First-principles data

trigonal Al2 C2 Nb1 Ti3 (11-20) (space group P3m1, #156), film thickness 7.7 Å by PBE → surface energy 2.49 J/m²
demicheleite-(Br) (BiSBr), tellurium on the bromine site (TeBr), doped with 12.5% tellurium by PBE+D3(BJ) → total magnetic moment per cell 1 μB, maximum local spin moment 0.306 μB
monoclinic ordered CdSnAs1.5P0.5 (space group C2, #5) by PET-OMAD-S (machine-learned potential) → vt (polycrystal) 2.157 km/s, Debye temperature from elastic constants 238.5 K
Bi2 Ge1 Te4, sulfur on the tellurium site (STe) (next to 3 Bi) in a sheet, on 1 of 16 sublattice sites by PBE → substitution energy E_sub -0.12 eV